crystal & symmetry & theory & remark & energy relative to the composition-weighted average of LuB$_2$C$_2$ and LaB$_2$C$_2$ in their P4/mbm forms [meV atom⁻¹] \\
\hline
LaLuB4C4 & P4/m & PBEsol+D3(BJ) & doubtful: it includes the strain energy of another functional's geometry & 33.60 \\